First-principles data

GaCdCuS3 (Cm), (1 0 0) surface plane | r2SCAN (remark: may be polar) | surface energy σ 0.6 J m-2
ordered Ta0.5Nb1.5Ni (Fmm2), (1 1 3) surface plane, non-spin-polarized | r2SCAN | surface energy σ 2.5 J m-2